Simulation summary

crystal  system  functional  result
α-cristobalite SiO2(101) with 4.9 single silanols per nm²  band of the O-H stretch of weakly hydrogen-bonded OH bonded to Si (3 modes per cell) at the reacting site before the step O-H* + Hf(OMe)4 → O-Hf(OMe)3* + MeOH, 1.6 nm² cell  rev-vdW-DF2  mean length of the bonds involved in the stretch 0.981 Å
Si(001)-2×1 with all other surface sites capped by H  band of the Ge-H stretch of GeH2 bonded to two Si (the higher in wavenumber of 2 such; one mode per cell) at the reacting site before the step Cl* + H* → HCl(g) (with one atom from each of two neighbouring top atoms that aren't dimerised (GeH-Cl and GeH-H); each site atom also has an outer H), computational cell 2.4 nm² in area  r2SCAN+rVV10  mean length of the bonds involved in the stretch 1.526 Å; Cartesian spring constant between the bonded atoms along the internuclear axis 15.9 eV/Å²